Simulation summary

1. bare monoclinic HfO2(-111), F atom (in CF; bonded to C) of reacted CF2 (split into CF (on Hf and O) and F (on Hf)), coverage 0.76 per nm²: r2SCAN on r2SCAN+rVV10 geometries (remark: other products may be lower) initial-state Bader charge of F (no core hole) -0.66 e, atoms-in-molecules (AIM) charge on F with the core vacancy present and its charge counted 0.06 e, ΔN_Bader of the adsorbate (core-hole state minus ground state, overestimates charge transfer) 0.37
2. Al-O bond breaking by HBr(aq) in Al2O3 modeled as an Al(OH)2(H2O)-OAl(OH)2(H2O) cluster, adduct-free direct pathway, 1 M etchant as a preformed complex, 3 added explicit waters: ωB97M-V/SMD//B3LYP-D4 (remark: this method missed its lab check; includes the metal's uptake of water; the metal may hold too few waters; forms with a further bridge, which can be much lower, were left out) G_rel of the reactant complex (RC) at 25 °C, with the infinitely separated reactants set to zero -50.8 kJ/mol, Gibbs free energy of the product complex relative to the separated reactants at 25 °C -17.5 kJ/mol
3. amorphous Ga-Zn mixed oxide with a molar Ga-to-Zn ratio of 5:1, O atom (bonded to 3 Ga at 1.87 to 1.95 Å) (the higher in coupling of 2 such), pristine structure from quench run 3: LAK on r2SCAN geometries (remark: such values missed their lab check; a learned potential made the glass) ¹⁷O QCC (C_Q) 4.52 MHz
4. amorphous CaMgSi2O6, reaction Mg-O + NH3 → Mg-NH2 + H-O of one molecule with one Mg-O bond, at one 1.99 Å bond picked as typical, with the attacked Mg bonded to 5 O, and the leaving O to 1 Si, 1 Mg and 1 Ca at angles of 101° and 114° to the bond: r2SCAN+rVV10 (remark: barely checked against measurements; a learned potential made the glass; other bonds change too; probably about 0.2 eV too low, to judge by coupled cluster on molecules; the search is unsure in glasses with a metal; the product is barely a minimum) transition-state energy relative to the gas-phase molecule and pristine glass 1.84 eV
5. a-In–Ga–Zn–O with cation ratio In:Ga:Zn = 1:1:4, Zn atom (bonded to 4 O at 1.95 to 2.07 Å), pristine structure from quench run 5: LAK on r2SCAN geometries (remark: such values missed their lab check; a learned potential made the glass; the sign means little, as η is near 1) ⁶⁷Zn NMR quadrupolar coupling parameter C_Q -15.7 MHz
6. orthorhombic ZrSi2 (zirconium disilicide) (Cmcm), free-standing wire, 0.93 nm across and running along [001],, 15 atoms per unit cell, composition Zr5Si10: PBEsol on rescaled r2SCAN geometries (remark: partly reconstructed from the ideal cut) g(EF), electronic density of states per atom at the Fermi level 0.277 states/(eV atom)
7. bixbyite indium(III) oxide (Ia-3), phosphorus dopant on an oxygen site, net charge +3, off-centre P in the optimised geometry, akin to an interstitial with an adjacent vacancy, scattering by mobile carriers omitted: HSE06 (partly with r2SCAN force constants) + T-matrix and Boltzmann transport (remark: the same calculation in r2SCAN missed its lab check on dopants that give free carriers; the defect's scattering is probably a little low; rough, as it's largely extrapolated to long waves) κ_lat(300 K) at a defect concentration of 1×10²¹ cm⁻³ 3.70 W/m·K
8. a-In–Ga–Zn–O with cation ratio In:Ga:Zn = 1:3:6, Ga atom (bonded to 5 O; 3.97 Å from the defect) at an O vacancy holding one H (charge -1; as H on metal; the missing O was bonded to 2 Ga and 1 Zn; nearest metals Ga at 1.7 Å, Zn at 1.9 Å, Ga at 2.5 Å, Zn at 3.2 Å and Ga at 3.3 Å): r²SCAN (remark: not checked against measurements; a learned potential made the glass; it may ionize in a larger cell; metals trap two of the electrons, and in HSE06 such forms are almost never as stable as charge +1; without the cell's charged background, about 0.2 eV higher per unit of positive charge; with the core hole its sign may differ) initial-state Ga 1s core-level shift (CLS) from the mean Ga binding energy in the defect-free film -0.13 eV, initial-state Ga 1s core-level binding energy shift relative to the same atom in the defect-free structure -0.04 eV
9. TS for inward diffusion of F into Si-terminated tetragonal MoSi2(112), weakest-bound F_ads of 8 per cell (9.7 atoms nm⁻²), between its minimum-energy sites on the surface and in the first 2.15 Å below, coadsorbates staying on the surface: rev-vdW-DF2 (remark: a whole plane shifted sideways, so it may depend on the slab's size) vertical offset of F above the highest atoms of the clean substrate -2.31 angstrom, d_min(F–Si) 1.79 angstrom, d_min(F–Mo) 2.09 angstrom, distance between F and its nearest F neighbour in the adsorbed layer 3.90 angstrom, QTAIM charge of F -0.94 e
10. gaseous PO2(OH), name: hydroxodioxophosphorus: binary-encounter-Bethe (BEB) theory on Hartree-Fock orbitals with an ωB97M-V threshold (remark: this method missed its lab check) maximum total EI cross section 6.37 Å²
11. clean Al(111), ordered monolayer of the phosphonic acid C7H9O3P (R-PO(OH)2 → RPO3H* + ½ H2, R = benzyl), grafting density 3.63 molecules/nm², 1 per simulation cell: r2SCAN+rVV10 on rev-vdW-DF2 geometries (remark: not checked against measurements; a thicker slab binds a little more weakly) reaction energy per molecule relative to the uncoated surface and gas-phase molecules (negative = favorable) -2.84 eV
12. protolytic cleavage of a ligand from InCl3 by (CH3)3CNH2 yielding In((CH3)3CNH)Cl2 and HCl in the gas phase: PBE0-D3(BJ)//ωB97X-D3(BJ) enthalpy of reaction at 298 K 83.1 kJ/mol
13. H:Si(100)-2×1 with both atoms of every dimer singly terminated, reaction Si-H* + Si(NMe2)4 → Si-Si(NMe2)3* + HNMe2 (ligand exchange on a hydrogen-ended surface), periodic cell with a 1.18 nm² cross section: rev-vdW-DF2//r2SCAN+rVV10 (remark: not checked against measurements) reactant adsorption energy (negative if bound) -0.61 eV, energy of reaction ΔEr (reactants and products both separated) -0.01 eV, reaction energy from isolated reactants to adsorbed products (before desorption) -0.40 eV, volatile by-product desorption energy 0.39 eV
14. an O vacancy with added F near the interface of nitrided SiO2 on the polar faces of 4H-SiC, 0.9 Å into the amorphous SiO2 from interface 1, the Si face, (0001), of 4H-SiC against nitrided SiO2: HSE (remark: one site in one model) net spin magnetic moment in charge state 0 1 μ_B, shortest interatomic distance from the F atom to a bonded neighbour, Si, charge state 0 1.579 angstrom, partial charge of the fluorine atom from intrinsic atomic orbitals, charge state 0 -0.54 e, largest local magnetic moment by Hirshfeld analysis, on Si, charge state 0 0.58 μ_B
15. the reaction HCOOH* → HCOO* + H* on Mo(110) precovered with 2.3 acac per nm², 1.75 nm² cell, acac: acetylacetonate: RPBE//rev-vdW-DF2 (remark: the layer has a lower arrangement that the search missed; any barrier to entering the layer is left out) saddle-point energy with respect to the gaseous reactant 0.61 eV
16. clean AlAs(001)-c(4×4)β, reaction Si2H6(g) → SiH3* + SiH3* (dissociative adsorption) at the two atoms of one dimer (bare As and bare As), the dimer is the middle one of its block, 1.28 nm² cell: r2SCAN+rVV10 (remark: other bonds change too) change in the cell's outward dipole with the products adsorbed, from the surface before the step 0.39 e Å